{"compound": "rhombohedral ordered PbSe0.5Te0.5", "space_group": "R3m, rhombohedral", "system": "substitutional As on the Se site, substituted fraction x = 1/7", "method": "HSE06", "remark": "doubtful: it includes the strain energy of another functional's geometry", "substitution energy [eV]": 1.9}
{"compound": "cubic Ni4PtZr", "space_group": "F-43m, cubic", "method": "r2SCAN", "formation energy [eV per atom]": -0.5}
{"compound": "monoclinic NiMnAc2O6", "space_group": "C2/m, monoclinic", "system": "substitutional Ge on the Mn site, substituted fraction x = 1/4", "method": "DD-RSH-CAM", "theoretical widest gap near the Fermi level [eV]": 2.833, "theoretical gap between filled and empty levels [eV]": 2.833, "net spin moment of the cell [μB]": 17, "largest spin moment on one atom [μB]": 3.089}
{"compound": "tetragonal WNbTa4", "space_group": "P4/mmm, tetragonal", "method": "PET-OMat-S (machine-learned potential)", "volume [Å³ per atom]": 18}
{"compound": "Cd4ZnSeTe4", "space_group": "Cm", "system": "(010) surface, 4.5 Å film", "method": "MS0", "electron affinity [eV]": 3.3}
{"compound": "rhombohedral Ti4Hf3C2N5", "space_group": "R3m, rhombohedral", "method": "r2SCAN+D3(BJ)-ATM", "density of states within about 0.4 eV of the Fermi level [states/eV per atom]": 0.324}
{"compound": "tetragonal Al4Ag2Ni", "space_group": "I4mm, tetragonal", "method": "PBEsol", "density of states within about 0.2 eV of the Fermi level [states/eV per atom]": 0.400}
{"compound": "MgPb2SnS4", "space_group": "P-1", "method": "r2SCAN", "theoretical widest gap near the Fermi level [eV]": 0.636, "theoretical gap between filled and empty levels [eV]": 0.636}
{"compound": "cubic ordered CsCl0.75Br0.25", "space_group": "Pm-3m, cubic", "system": "neutral Br on the Cl site, 32-atom supercell", "method": "HSE06", "theoretical widest gap near the Fermi level [eV]": 5.780, "theoretical gap between filled and empty levels [eV]": 5.780}
{"compound": "Y5AsSb4", "space_group": "I4/mmm", "system": "(100) surface, 8.6 Å film", "method": "HSE06", "work function [eV]": 3.9}
{"compound": "Ca5PdAu4", "space_group": "P4/mmm", "system": "(110) surface, 10.0 Å film", "method": "PBEsol", "work function [eV]": 2.8}
{"compound": "orthorhombic Li2B2S5", "space_group": "Cmcm, orthorhombic", "system": "substitutional Ge on the B site, substituted fraction x = 1/8", "method": "PBEsol+D3(BJ)", "remark": "doubtful: it includes the strain energy of another functional's geometry", "substitution energy [eV]": 1.7}
{"compound": "monoclinic ordered Sc0.5In0.5N", "space_group": "C2/c, monoclinic", "system": "neutral vacancy on the N sublattice (next to 4 In and 2 Sc), vs. pure elements, 32 atoms/cell", "method": "HSE06", "remark": "doubtful: it includes the strain energy of another functional's geometry", "formation energy [eV]": 2.6}
{"compound": "Pt2Cu3", "space_group": "P42/m", "method": "HISS", "density of states within about 0.4 eV of the Fermi level [states/eV per atom]": 0.315}
{"compound": "VPt2S4Te2", "space_group": "P-1", "system": "neutral Pt vacancy, 36-atom cell, from the pure elements", "method": "SevenNet-0 (machine-learned potential)", "remark": "doubtful: it includes the strain energy of another functional's geometry", "formation energy [eV]": 2.3}
{"compound": "CuBSTe", "space_group": "I212121", "method": "SOGGA", "hole mass (harmonic mean over directions) [m_e]": 0.278}